DFT results

According to r2SCAN+rVV10, v<sub>Te</sub> (q = 0) in defect chalcopyrite ZnGa<sub>2</sub>Te<sub>4</sub> (Te-rich) has an unrelaxed defect formation energy of 3.36 eV and a Δμ<sub>tot</sub> of 0.0 Bohr magnetons.
At the r2SCAN level, a neutral C vacancy in Y8Rh5C12 [C2/m] (site 4i at 0.17 0 0.35, C-rich) shows an unrelaxed defect formation energy of 2.37 eV and a Δμ<sub>tot</sub> of 0.0 Bohr magnetons.